HSE06 run on rock-salt MgO, complex of an oxygen vacancy and a titanium substitutional on magnesium (V_O–Ti_Mg), charge -1, spin 3/2, about C4v symmetry, nucleus: Mg with 5 O at 2.11 to 2.15 Å, 2.81 Å from the atom with the most spin, mean of 4 alike finished: quadrupole coupling eQVzz/h of ²⁵Mg = -3.60 MHz, field-gradient asymmetry η = 0.42, net spin on the atom (in its Voronoi cell) = 0.103 electrons, net s spin on the atom (in its PAW sphere) = 0.010 electrons, net p spin on the atom (in its PAW sphere) = 0.010 electrons, net d spin on the atom (in its PAW sphere) = 0.004 electrons
r2SCAN on HSE06 geometries run on beta-Ga2O3 (No. 12), complex of a nitrogen substitutional on oxygen and a magnesium substitutional on gallium (N_O–Mg_Ga), charge +3, spin 1/2, on the O site with 3 Ga at a mean 1.91 Å and the Ga site with 6 O at a mean 2.00 Å, about C1 symmetry, nucleus: Mg with 5 O at 1.93 to 2.17 Å, part of the defect, 2.62 Å from the atom with the most spin (remark: the sign means little, as η is near 1) finished: quadrupole coupling eQVzz/h of ²⁵Mg = -12.2 MHz
PBEsol on HSE06 geometries run on alpha-Al2O3 (R-3c), Mg on Al's site next to Mg on Al's site, charge -1, spin 1/2, about C1 symmetry, nucleus: Mg with 6 O at 1.95 to 2.06 Å, part of the defect, 2.02 Å from the atom with the most spin finished: quadrupole coupling eQVzz/h of ²⁵Mg = 3.55 MHz, net spin on the atom (in its Voronoi cell) = -0.001 electrons
HSE06 run on 4H-SiC (P63mc), As on Si's site next to Mg on Si's site, 4H polytype, charge +1, spin 1, on the hexagonal site of Si and the quasi-cubic site of Si, about Cs symmetry, nucleus: Mg with 4 C at 2.07 to 2.13 Å, part of the defect, 2.13 Å from the atom with the most spin finished: quadrupole coupling eQVzz/h of ²⁵Mg = -11.7 MHz, field-gradient asymmetry η = 0.27, net spin on the atom (in its Voronoi cell) = 0.101 electrons, net s spin on the atom (in its PAW sphere) = -0.007 electrons, net p spin on the atom (in its PAW sphere) = 0.037 electrons, net d spin on the atom (in its PAW sphere) = 0.013 electrons
DD-PBE0 on HSE06 geometries run on wurtzite AlN (P63mc), Ge on Al's site next to Mg on Al's site, charge -1, spin 1/2, about C1 symmetry, nucleus: Mg with 4 N at 2.02 to 2.06 Å, part of the defect, 3.24 Å from the atom with the most spin (remark: this charge is never the stable one) finished: quadrupole coupling eQVzz/h of ²⁵Mg = 2.74 MHz, net spin on the atom (in its Voronoi cell) = 0.001 electrons
DD-PBE0 on HSE06 geometries run on BN (No. 216), complex of a boron vacancy and a magnesium substitutional on boron (V_B–Mg_B), charge -1, spin 1/2, about C1 symmetry, nucleus: Mg with 4 N at 1.86 to 1.97 Å, part of the defect, 2.81 Å from the atom with the most spin (remark: the ground state is unsure) finished: quadrupole coupling eQVzz/h of ²⁵Mg = 11.3 MHz, net spin on the atom (in its Voronoi cell) = -0.001 electrons
HSE06 run on zinc-blende GaP (F-43m), Mg on Ga's site next to a vacancy of P, charge -1, spin 1/2, about Cs symmetry, nucleus: Mg with 3 P at 2.52 to 2.55 Å, part of the defect, 3.28 Å from the atom with the most spin finished: quadrupole coupling eQVzz/h of ²⁵Mg = 5.26 MHz, field-gradient asymmetry η = 0.00, net spin on the atom (in its Voronoi cell) = 0.047 electrons, net s spin on the atom (in its PAW sphere) = -0.001 electrons, net p spin on the atom (in its PAW sphere) = 0.001 electrons, net d spin on the atom (in its PAW sphere) = 0.002 electrons
DD-PBE0 on HSE06 geometries run on m-HfO2, complex of a titanium substitutional on hafnium and a magnesium substitutional on hafnium (Ti_Hf–Mg_Hf), charge -1, spin 1/2, about C1 symmetry, nucleus: Mg with 6 O at 2.09 to 2.28 Å, part of the defect, 2.16 Å from the atom with the most spin (remark: this charge is never the stable one) finished: quadrupole coupling eQVzz/h of ²⁵Mg = -6.00 MHz, net spin on the atom (in its Voronoi cell) = -0.003 electrons